Calculated properties

Formula  Symmetry  System  Method  Remark  Result
low-density non-crystalline InGaZnO₄ (mass density 5.24 g/cm³)  -  O atom (bonded to 1 In, 1 Ga and 1 Zn; 3.76 Å from the defect) at interstitial H (charge +1; as a hydroxyl; nearest metals Ga at 2.5 Å, Zn at 2.7 Å, In at 2.9 Å, Ga at 3.0 Å and In at 3.0 Å)  LAK on r²SCAN geometries  such values missed their lab check; a learned potential made the glass  nuclear quadrupole coupling constant C_Q of ¹⁷O 4.36 MHz
α-cristobalite SiO₂(101) at a single-silanol coverage of 4.9 groups/nm²  -  etch step (*O)3SiH + HF(g) + H2O(g) → (*O)3SiF + H2(g) + H2O(g) (HF replacing H, with H2O as the proton's relay), computational cell spanning 1.63 nm² in the surface plane  RPBE//r²SCAN+rVV10  r2SCAN+rVV10 missed its lab check on barriers  E_a (from the adsorbed state) 1.70 eV; relative TS energy (separated reactants = 0) 0.91 eV; reverse activation energy relative to the adsorbed products 2.46 eV
wurtzite zinc monoxide  -  N incorporated on the O sublattice neighboring an O-site vacancy (NO–VO), charge +2, spin 1/2, about Cs symmetry, nucleus: O with 4 Zn at 1.96 to 2.00 Å, 3.17 Å from the atom with the most spin, mean of 2 alike  r²SCAN on HSE06 geometries  in a test radical the isotropic part was over 25% off the all-electron value  ¹⁷O A_iso -12.9 MHz; ¹⁷O anisotropic hfi parameter (A∥ − a)/2 -9.47 MHz
gas-phase reaction Mn(SiH3)(CO)5 → Mn(CO)5 + SiH3  -  -  PBE0-D3(BJ)  not checked against measurements  bond dissociation enthalpy at 298 K 247.6 kJ mol⁻¹; ΔS of reaction at T = 298 K and p = 1 bar 154 J/(mol K)
hydrogen-passivated Si(100)-2×1 surface with a single H on every dimer atom  -  surface Si atom (bonded to 3 Si, and to Si of the adsorbate; level with the adsorbate-free surface's top heavy atom) beside the adsorbed product of the step Si-H* + SiHCl3 → Si-SiHCl2* + HCl, areal coverage of 0.85 per square nanometer  PBEsol ΔSCF on r²SCAN+rVV10 geometries  its lab check passed, but had no case like this; the product may have lower forms  Si 2p3/2 BE (vs. E_vac of the adsorbate-free surface, one-point calibration to experiment) 104.15 eV; Si 2p3/2 binding energy shift relative to the substrate peak 0.16 eV
hexagonal NbN (niobium(III) nitride)  P6̄m2  diffusion of interstitial Co  RPBE on r²SCAN geometries  not checked against measurements  barrier to long-range 3D migration 3.43 eV; dissolution energy of Co at the rate-limiting saddle point (reference: bulk cobalt) 9.16 eV
polar o-phase (Pca21) Hf₀.₅Zr₀.₅O₂ (001) film with 8 layers of metal ions and vacuum on both sides  -  polarization along c, alternating Hf and Zr planes, 1 F⁻ adsorbed on the positive surface and as many O replaced by F on the negative surface per 26 Å² cell  r²SCAN+rVV10  not checked against measurements  layer-averaged cation Bader charge (cation layer 7, numbered from the positive face of the polarisation) 2.67 e; layer-averaged cation Bader charge (cation layer 8, numbered from the positive face of the polarisation) 2.64 e
indium zinc oxide (amorphous, 1 In per 1 Zn)  -  In atom (bonded to 6 O; 3.73 Å from the defect) at an O vacancy holding one H (charge -1; as H on metal; the missing O was bonded to 2 In and 1 Zn; nearest metals In at 1.6 Å, In at 1.8 Å, Zn at 2.3 Å, In at 3.2 Å and In at 3.3 Å)  r2SCAN  such values missed their lab check, which had only other elements; a learned potential made the glass; the structure isn't a minimum in HSE06; it may ionize in a larger cell; metals trap two of the electrons, and in HSE06 such forms are almost never as stable as charge +1  indium-115 quadrupolar coupling C_Q 237 MHz; electric-field-gradient (EFG) asymmetry η 0.53
rock salt AlN  -  under no external stress  HSE06 on r²SCAN+rVV10 geometries  the same calculation in r2SCAN+rVV10 missed its lab check  E − E_wz 290.4 meV per formula unit
Ru(0001) with one hcp-bound O atom per four top-layer Ru atoms (2×2 periodicity)  -  C atom (bonded to 3 H and N; one of 8 alike) of intact adsorbed Hf(NMe2)4, areal coverage of 0.99 per square nanometer  RPBE ΔSCF on r²SCAN+rVV10 geometries  its lab check passed, but had no case like this  Fermi-referenced C 1s XPS binding energy calibrated to a single measured peak 285.00 eV
V3GeN  Cmcm  r2SCAN structure, axes a < c < b  PBEsol + Boltzmann transport with a constant mean free path  not checked against measurements; a lower, magnetic state may exist  Δρ_⊥/ρ_0 (orbital, averaged over three axes, Bλ = 100 T·nm) 1.8 %; Δρ_⊥/ρ_0 (orbital, averaged over three axes, Bλ = 1000 T·nm) 37 %; longitudinal orbital magnetoresistance Δρ/ρ at Bℓ = 100 T nm, averaged over three axes 0.80 %; longitudinal orbital magnetoresistance Δρ/ρ at Bℓ = 1000 T nm, averaged over three axes 15 %
otherwise H-covered (0001) surface of 4H-SiC  -  reaction SiCl3CH3(g) → SiCl2CH3* + Cl* (dissociative adsorption) at two neighbouring top atoms (bare Si and bare Si), cell cross-section 0.98 nm² parallel to the surface  r²SCAN+rVV10  this method missed its lab check on barriers; a spin crossing wasn't calculated; its electronic state is in doubt  saddle-point energy relative to the separated reactants -0.10 eV
gaseous MoClBr  -  name: bromochloromolybdenum  binary-encounter-Bethe (BEB) theory on Hartree-Fock orbitals with an ωB97M-V threshold  not checked against measurements; Hartree-Fock's electronic state may differ from DFT's  electron-impact ionization rate constant (Maxwellian EEDF, T_e = 2 eV) 3.8e-16 m³/s; electron-impact ionization rate constant (Maxwellian EEDF, T_e = 3 eV) 3e-15 m³/s; electron-impact ionization rate constant (Maxwellian EEDF, T_e = 5 eV) 1.9e-14 m³/s; electron-impact ionization rate constant (Maxwellian EEDF, T_e = 10 eV) 9.3e-14 m³/s
aqueous Si-Ge scission with OH⁻ as the etching species (SiH₂F-GeH₃ cluster for SiGe)  -  3 additional explicit water molecules, 1 M etchant, associative mechanism  ωB97M-V/SMD//B3LYP-D4  this method missed its lab check; rough, as its top isn't a saddle; ωB97M-V's barriers for Ge and SiGe are far above those from measured etch rates  ΔE‡_elec(gas) contribution to ΔG‡ (25 °C) -13.2 kJ mol⁻¹; implicit solvation contribution to the free energy barrier at 25 °C -5.9 kJ mol⁻¹; ZPE part of the Gibbs barrier (25 °C) 6.7 kJ mol⁻¹; thermal enthalpy part of the Gibbs energy barrier at 25 °C 2.6 kJ mol⁻¹; entropic barrier −TΔS‡ at 25 °C 44.5 kJ mol⁻¹
P21/c ZrO₂ co-doped with 6.25% Al and 6.25% Ga on the cation sublattice, charge-compensated by vacancies on 3.12% of O sites  -  stress-free, Zr₂₈Al₂Ga₂O₆₂ SQS supercell, one configuration  HSE06  -  average low-frequency dielectric constant at constant strain 18.9; smallest principal component of the clamped static dielectric tensor 16.8; intermediate principal static κ at fixed strain 19.3; highest principal static relative permittivity at constant strain 20.6
W6 cluster adsorbed on the clean (1̄11) surface of monoclinic HfO₂  -  minimum-energy configuration found, non-reacted with the surface  HSE06+D3(BJ)//r²SCAN+rVV10  the same calculation in r2SCAN+rVV10 missed its lab check; rests on an intact structure that is metastable against reacting with the surface; the program warned about an electronic state  cluster binding energy per atom vs. separated adatoms on the surface (positive = bound) 3.08 eV; fragmentation energy into adsorbed clusters of 4 and 2 atoms 4.19 eV
polar orthorhombic zirconium(IV) oxide  -  Ce incorporated on the Zr sublattice (CeZr)  HSE06  -  r_min(Ce–O), charge state q = +2 2.10 Å; displacement of Ce from the lattice site in charge state +2 0.17 Å; r_min(Ce–O), charge state q = 0 2.11 Å; displacement of Ce from the lattice site in charge state 0 0.09 Å; r_min(Ce–O), charge state q = -1 2.22 Å; displacement of Ce from the lattice site in charge state -1 0.12 Å
a-Hf₀.₅Zr₀.₅O₂/a-SiO₂ stack  -  model's only O atom bonded to two Hf in the amorphous Hf0.5Zr0.5O2 in a stack  PBEsol on HSE06 geometries  atoms' shifts narrowly missed their lab check; one small model of the interface  O 1s initial-state CLS with respect to the average line position in the a-Hf₀.₅Zr₀.₅O₂ interior -0.19 eV
Cl adsorbed on clean Mo(110), coverage 1.2 nm⁻²  -  reaction HCl(g) → Cl(surface) + 1/2 H2(g), simulation cell with a 0.84 nm² cross-section parallel to the surface  rev-vdW-DF2//r²SCAN+rVV10  r2SCAN+rVV10 missed its lab check  average reaction energy from zero to this coverage -2.15 eV
amorphous Al₂O₃ with 7.2 OH/nm²  -  reaction SiMe(NMe2)3 → SiMe(NMe2)2* + NMe2* (SiMe(NMe2)3 = tris(dimethylamino)(methyl)silane), cell footprint 1.11 nm²  r²SCAN+rVV10  one patch of a glass that a learned potential made; other bonds change too; the slab has a lower form  length of the new Si-O bond in the product 1.62 Å; length of the new N-Al bond in the product 1.82 Å
hydrogenated amorphous silicon carbide (SiC:H) with 42% H (modelled as Si40C44H60)  -  reaction Si-CH3 + H2 → Si-H + CH4 of one molecule with one Si-CH3 bond, at one 1.89 Å bond picked for a low transition state, with the attacked Si bonded to 3 C and 1 Si, and the leaving C to 3 H and 1 Si at angles of 107°, 107° and 119° to the bond  r²SCAN+rVV10  not checked against measurements; the glass is a bond-switching model  energy of the unreacted molecule adjacent to the bond vs. the isolated molecule and guest-free glass 0.32 eV
one Zn adatom on free-standing monolayer h-BN with a four-atom hole (one N and its three neighbours) whose 6 rim atoms are replaced by O  -  -  rev-vdW-DF2 on r²SCAN+rVV10 geometries  not checked against measurements  activation energy for penetration of the sheet from the site where it lands 1.44 eV
glassy Ga₂O₃  -  H atom (of a hydroxyl; nearest O at 0.998 and 1.61 Å; its O has Ga at 1.89 Å (which has 4 O), Ga at 1.94 Å (5 O)) at an O vacancy holding two H (charge +2; as one H on metal and a hydroxyl; the missing O was bonded to 3 Ga; nearest metals Ga at 1.8 Å, Ga at 1.9 Å, Ga at 2.2 Å, Ga at 2.8 Å and Ga at 2.9 Å)  LAK on r²SCAN geometries  such values missed their lab check, which had only other elements; a learned potential made the glass  C_Q(²H) 0.194 MHz; electric-field-gradient (EFG) asymmetry η 0.05
the aqueous half-reaction [Cu(CO3)(H2O)4] + e⁻ ⇌ [Cu(CO3)(H2O)2]⁻ + 2 H2O  -  ligand, in any protonation state: carbonate  r²SCAN-D4/SMD//B3LYP-D4 with no outer waters and a literature proton hydration energy  the same calculation in ωB97M-V/SMD missed its lab check; the method's mean absolute error on like measurements is 0.26 V  standard electrode potential vs SHE -0.34 V
indium gallium oxide (amorphous, 1 In per 2 Ga)  -  O atom (neighbours Ga at 1.90 Å (which has 5 O), In at 2.04 Å (6 O), In at 2.07 Å (5 O); 3.62 Å from the defect) at an O vacancy (charge 0; the missing O was bonded to 1 In and 2 Ga; nearest metals Ga at 1.4 Å, Ga at 2.0 Å, In at 2.1 Å, Ga at 3.4 Å and Ga at 3.4 Å)  HSE06 on r²SCAN geometries  such values missed their lab check; a learned potential made the glass  nuclear quadrupole coupling constant C_Q of ¹⁷O 4.36 MHz; electric-field-gradient (EFG) asymmetry η 0.47
amorphous In-Ga-Zn oxide (In:Ga:Zn = 3:1:1)  -  O atom (bonded to 2 In and 1 Ga at 1.84 to 2.10 Å), defect-free, quenched sample 1  r2SCAN  such values missed their lab check; a learned potential made the glass  nuclear quadrupole coupling constant C_Q of ¹⁷O 5.51 MHz; electric-field-gradient (EFG) asymmetry η 0.38
exit-channel complex of the gas-phase MoI₄ + AlH(CH₃)₂ → MoHI₃ + Al(CH₃)₂I ligand exchange  -  triplet multiplicity  PW6B95-D3(BJ)//ωB97X-D3(BJ)  not checked against measurements  H(298 K) − ΣH(free reactants, 298 K) -111.1 kJ mol⁻¹
the reaction CNH* → NH* + C* on Ni(111)  -  -  harmonic transition-state theory on optB88-vdW//rev-vdW-DF2  the same calculation in rev-vdW-DF2 missed its lab check on barriers  log10 k_f(200 °C) in s⁻¹ -5.6; log10 k_f(300 °C) in s⁻¹ -2.6; log10 k_f(400 °C) in s⁻¹ -0.6; base-10 logarithm of the per-site reverse rate constant in s⁻¹ at 300 °C and unit coverages 0.9
bare Cu(111)  -  HfCl4 adsorbed on a full inhibitor layer of CF3COOH (bound by CF3COOH → C2O2F3* + ½ H2; 6.1 per nm²), less one molecule per cell,, 1.48 nm² cell, gas at 10 Pa  transition-state theory on optB88-vdW//r²SCAN+rVV10  not checked against measurements; it binds more strongly between the inhibitors; rates may be too high at low temperature; with estimated vibrations  log10 of the equilibrium fractional coverage by the intact molecule at 250 °C, ignoring reactions -5.8
hexagonal MoP (molybdenum monophosphide)  P6̄m2  H in an interstitial position (Hᵢ), energetically preferred site, H with 3 neighboring Mo, referenced to H₂ gas  r2SCAN  not checked against measurements  heat of solution without zero-point correction 0.50 eV; solution energy E_sol including zero-point energy 0.57 eV
SiH3Br adsorbed on Si-terminated NbSi2(10-12)  -  -  optB88-vdW//rev-vdW-DF2  the same calculation in rev-vdW-DF2 missed its lab check  adsorption energy E_ads (negative = bound) -0.85 eV; formation energy relative to SiH₄(g), HBr(g) and H₂(g) -1.61 eV
the aqueous cleavage of the B-O bond of [B(OH)F2-OSiH3]⁻ (a cluster model of borosilicate glass) by water  -  3 further explicit waters, in pure water, dissociative path  ωB97M-V/C-PCM//B3LYP-D4  this method missed its lab check; no saddle was found, so a constrained structure stands in for it  Gibbs energy of the first transition state relative to the separated reactants (B-O breaks, 25 °C) 104.8 kJ/mol